{"compound": "ordered Hf0.5Zr0.5O2", "space_group": "Pc", "system": "S replacing O, polar orthorhombic phase, Hf and Zr in alternate (001) planes, charge +3, spin 1/2, on the O site with 2 Hf and 1 Zr at a mean 2.11 Å, about C1 symmetry, nucleus: O with 1 S at 2.06 Å, 2 Hf at 2.21 to 2.35 Å and 2 Zr at 2.30 to 2.37 Å, 2.06 Å from the atom with the most spin", "method": "DD-PBE0 on HSE06 geometries", "remark": "this charge is never the stable one", "¹⁷O isotropic hyperfine coupling constant [MHz]": -86.8, "anisotropic ¹⁷O hyperfine coupling constant b (A∥ = a + 2b) [MHz]": -48.7, "e²qQ/h for ¹⁷O [MHz]": -5.44, "spin density integrated over the atom's Voronoi cell [electrons]": 0.294}
{"compound": "m-HfO2", "system": "Ti replacing Hf complexed with Zr replacing Hf, charge -1, spin 1/2, about C1 symmetry, nucleus: O with 2 Hf at 2.03 to 2.04 Å and 1 Ti at 2.06 Å, 2.06 Å from the atom with the most spin", "method": "r2SCAN on HSE06 geometries", "remark": "in a test radical the isotropic part was over 25% off the all-electron value", "¹⁷O isotropic hyperfine coupling constant [MHz]": 2.90, "anisotropic ¹⁷O hyperfine coupling constant b (A∥ = a + 2b) [MHz]": -1.16}
{"compound": "cubic Y2O3", "space_group": "Ia-3", "system": "interstitial O next to interstitial O, charge +1, spin 1/2, about C1 symmetry, nucleus: O with 4 Y at 2.27 to 2.32 Å, 2.68 Å from the atom with the most spin", "method": "r2SCAN on HSE06 geometries", "remark": "in a test radical the isotropic part was over 25% off the all-electron value", "¹⁷O isotropic hyperfine coupling constant [MHz]": -6.12, "anisotropic ¹⁷O hyperfine coupling constant b (A∥ = a + 2b) [MHz]": -7.81}
{"compound": "monoclinic ZrO2", "system": "La replacing Zr complexed with an interstitial H atom, charge +1, spin 1/2, about C1 symmetry, nucleus: O with 2 Zr at 2.06 to 2.13 Å, 1 O at 2.10 Å and 1 La at 2.35 Å, with the most spin", "method": "HSE", "remark": "a lower, rearranged state exists", "¹⁷O isotropic hyperfine coupling constant [MHz]": -58.8, "anisotropic ¹⁷O hyperfine coupling constant b (A∥ = a + 2b) [MHz]": -80.9, "e²qQ/h for ¹⁷O [MHz]": -8.19, "quadrupolar asymmetry parameter η_Q": 0.28, "spin density integrated over the atom's Voronoi cell [electrons]": 0.491, "s contribution to the site's PAW-sphere spin magnetisation [electrons]": 0.010}
{"compound": "β-Ga2O3", "space_group": "C2/m", "system": "Mg on Ga's site next to Sn on Ga's site, charge +1, spin 1/2, on the Ga site with 6 O at a mean 2.00 Å and the Ga site with 6 O at a mean 2.00 Å, about C1 symmetry, nucleus: O with 2 Ga at 1.92 to 2.09 Å and 1 Mg at 2.12 Å, with the most spin", "method": "DD-PBE0 on HSE06 geometries", "¹⁷O isotropic hyperfine coupling constant [MHz]": -53.9, "anisotropic ¹⁷O hyperfine coupling constant b (A∥ = a + 2b) [MHz]": -131, "e²qQ/h for ¹⁷O [MHz]": -14.3, "spin density integrated over the atom's Voronoi cell [electrons]": 0.886}
{"compound": "corundum (Al2O3)", "system": "C replacing Al complexed with Y replacing Al, charge 0, spin 1/2, about C1 symmetry, nucleus: O with 1 C at 1.38 Å and 3 Al at 1.95 to 2.18 Å, 1.38 Å from the atom with the most spin", "method": "HSE", "¹⁷O isotropic hyperfine coupling constant [MHz]": -14.0, "anisotropic ¹⁷O hyperfine coupling constant b (A∥ = a + 2b) [MHz]": -13.4, "e²qQ/h for ¹⁷O [MHz]": -8.85, "quadrupolar asymmetry parameter η_Q": 0.23, "spin density integrated over the atom's Voronoi cell [electrons]": 0.066, "s contribution to the site's PAW-sphere spin magnetisation [electrons]": 0.002}
{"compound": "periclase (MgO)", "system": "B replacing Mg complexed with Ti replacing Mg, charge +2, spin 1/2, about C1 symmetry, nucleus: O with 1 Ti at 2.01 Å and 4 Mg at 2.02 to 2.11 Å, 2.01 Å from the atom with the most spin", "method": "DD-PBE0 on HSE06 geometries", "¹⁷O isotropic hyperfine coupling constant [MHz]": 2.07, "anisotropic ¹⁷O hyperfine coupling constant b (A∥ = a + 2b) [MHz]": -3.33, "e²qQ/h for ¹⁷O [MHz]": -1.01, "spin density integrated over the atom's Voronoi cell [electrons]": 0.019}
{"compound": "cassiterite (SnO2)", "system": "Ni replacing Sn, charge -1, spin 3/2, about D2h symmetry, nucleus: O with 3 Sn at 2.06 to 2.07 Å, 4.65 Å from the atom with the most spin, mean of 2 alike", "method": "DD-PBE0 on HSE06 geometries", "remark": "the ground state is unsure", "¹⁷O isotropic hyperfine coupling constant [MHz]": -1.97, "anisotropic ¹⁷O hyperfine coupling constant b (A∥ = a + 2b) [MHz]": -0.55, "e²qQ/h for ¹⁷O [MHz]": 6.65, "spin density integrated over the atom's Voronoi cell [electrons]": 0.008}
{"compound": "tetragonal SrTiO3", "space_group": "I4/mcm", "system": "Rh on Ti's site, charge 0, spin 1/2, about C1 symmetry, nucleus: O with 1 Rh at 1.94 Å, 1 Ti at 2.01 Å and 2 Sr at 2.64 to 2.66 Å, 1.94 Å from the atom with the most spin", "method": "HSE", "remark": "some of the distortion may be the host's own", "¹⁷O isotropic hyperfine coupling constant [MHz]": -6.64, "anisotropic ¹⁷O hyperfine coupling constant b (A∥ = a + 2b) [MHz]": -15.1, "e²qQ/h for ¹⁷O [MHz]": -5.51, "quadrupolar asymmetry parameter η_Q": 0.51, "spin density integrated over the atom's Voronoi cell [electrons]": 0.088, "s contribution to the site's PAW-sphere spin magnetisation [electrons]": 0.001}
{"compound": "low quartz (SiO2)", "system": "C replacing Si complexed with an interstitial K atom, charge 0, spin 1/2, about C1 symmetry, nucleus: O with 1 C at 1.37 Å, 1 Si at 1.64 Å and 1 K at 2.48 Å, 1.37 Å from the atom with the most spin", "method": "HSE", "¹⁷O isotropic hyperfine coupling constant [MHz]": -12.5, "anisotropic ¹⁷O hyperfine coupling constant b (A∥ = a + 2b) [MHz]": -16.3, "e²qQ/h for ¹⁷O [MHz]": -9.22, "quadrupolar asymmetry parameter η_Q": 0.39, "spin density integrated over the atom's Voronoi cell [electrons]": 0.085, "s contribution to the site's PAW-sphere spin magnetisation [electrons]": 0.002}
{"compound": "anatase TiO2", "space_group": "I41/amd", "system": "Co on Ti's site, charge +2, spin 3/2, about C1 symmetry, nucleus: O with 3 Ti at 1.91 to 2.00 Å, 4.19 Å from the atom with the most spin", "method": "DD-PBE0 on HSE06 geometries", "remark": "a lower, rearranged state exists", "¹⁷O isotropic hyperfine coupling constant [MHz]": -1.92, "anisotropic ¹⁷O hyperfine coupling constant b (A∥ = a + 2b) [MHz]": -1.83, "e²qQ/h for ¹⁷O [MHz]": -1.09, "spin density integrated over the atom's Voronoi cell [electrons]": 0.030}
{"compound": "rutile GeO2", "system": "As replacing Ge complexed with N replacing O, charge +1, spin 1/2, about Cs symmetry, nucleus: O with 3 Ge at 1.87 to 1.91 Å, 2.69 Å from the atom with the most spin, mean of 2 alike", "method": "DD-PBE0 on HSE06 geometries", "¹⁷O isotropic hyperfine coupling constant [MHz]": -5.28, "anisotropic ¹⁷O hyperfine coupling constant b (A∥ = a + 2b) [MHz]": -3.45, "e²qQ/h for ¹⁷O [MHz]": 7.91, "spin density integrated over the atom's Voronoi cell [electrons]": 0.018}
{"compound": "InGaZnO4", "space_group": "P2/m", "system": "Mg replacing Zn complexed with W replacing In, Ga and Zn ordered in rows, charge +2, spin 1/2, on the In site with 6 O at a mean 2.19 Å, about C1 symmetry, nucleus: O with 1 W at 2.01 Å, 1 Zn at 2.06 Å and 2 In at 2.22 to 2.24 Å, 2.01 Å from the atom with the most spin, the higher in isotropic coupling's size of 2 such", "method": "HSE", "remark": "sensitive to the k-mesh", "¹⁷O isotropic hyperfine coupling constant [MHz]": -3.98, "anisotropic ¹⁷O hyperfine coupling constant b (A∥ = a + 2b) [MHz]": -5.26, "e²qQ/h for ¹⁷O [MHz]": -0.94, "quadrupolar asymmetry parameter η_Q": 0.87, "spin density integrated over the atom's Voronoi cell [electrons]": 0.042, "spin-up minus spin-down p occupation in the atom's PAW sphere [electrons]": 0.012}
{"compound": "hexagonal La2O3", "space_group": "P-3m1", "system": "Bi on La's site, charge +1, spin 1/2, about C3v symmetry, nucleus: O with 5 La at 2.53 to 2.77 Å, 3.15 Å from the atom with the most spin, mean of 3 alike", "method": "PBEsol on HSE06 geometries", "remark": "this charge is never the stable one", "¹⁷O isotropic hyperfine coupling constant [MHz]": -6.59, "anisotropic ¹⁷O hyperfine coupling constant b (A∥ = a + 2b) [MHz]": -11.7, "e²qQ/h for ¹⁷O [MHz]": -1.31, "spin density integrated over the atom's Voronoi cell [electrons]": 0.082}
{"compound": "ZrSiO4", "space_group": "I41/amd", "system": "Al on Si's site, charge +1, spin 1, about C2 symmetry, nucleus: O with 1 Al at 1.79 Å and 2 Zr at 2.23 to 2.38 Å, with the most spin, mean of 2 alike", "method": "DD-PBE0 on HSE06 geometries", "remark": "a lower, rearranged state exists", "¹⁷O isotropic hyperfine coupling constant [MHz]": -23.9, "anisotropic ¹⁷O hyperfine coupling constant b (A∥ = a + 2b) [MHz]": -62.8, "e²qQ/h for ¹⁷O [MHz]": -14.6, "spin density integrated over the atom's Voronoi cell [electrons]": 0.857}